DFT results

crystal & space group & system & theory & remark & result \\
\hline
Y₄AuAl₃ & P4/mmm, No. 123 & neutral Yᵢ, 32-atom supercell & PBEsol & doubtful & mean density of states in a window of roughly ±0.4 eV centred on EF 0.676 states/eV per atom \\
Sc4SeS3 & Cmmm & neutral S-on-Se antisite, 32-atom cell & r²SCAN+SOC & - & mean density of states in a window of roughly ±0.4 eV centred on EF 0.494 states/eV per atom \\
RhAg₇ & Fm3̄m, No. 225 & neutral Vac_Ag (next to 12 Ag), 32-atom supercell & LDA & - & mean density of states in a window of roughly ±0.4 eV centred on EF 0.503 states/eV per atom \\
Mo₂ReSnS₈ & Imm2, No. 44 & - & rev-vdW-DF2 & - & mean density of states in a window of roughly ±0.4 eV centred on EF 0.119 states/eV per atom \\
La₃AlO & Pm3̄m, No. 221 & - & PBEsol & - & mean density of states in a window of roughly ±0.4 eV centred on EF 0.680 states/eV per atom; G_Hill 42.05 GPa; Young's modulus E in the Hill approximation 106.0 GPa; elastic stiffness c11 139.9 GPa; elastic stiffness c12 40.95 GPa; elastic stiffness c44 37.72 GPa \\
W3Mo2Ge2Si8 & C2/m & - & r²SCAN & - & mean density of states in a window of roughly ±0.4 eV centred on EF 0.111 states/eV per atom \\
Mn5Si3-type Zr₅Si₃ & P6₃/mcm, No. 193 & In_Si, substitution level 1/12 & HSE06 & - & mean density of states in a window of roughly ±0.4 eV centred on EF 0.375 states/eV per atom \\
NbTi3Si3Ge & Pm & neutral Si vacancy (site 2 of 3), 32-atom cell & SG4 & - & mean density of states in a window of roughly ±0.4 eV centred on EF 0.667 states/eV per atom \\